Simulation summary

Within DFT (PBE), Al2SbP (P-4m2) is found to have a ΔH_mix relative to AlP (F-43m) and AlSb (F-43m) of 74.44 meV per atom.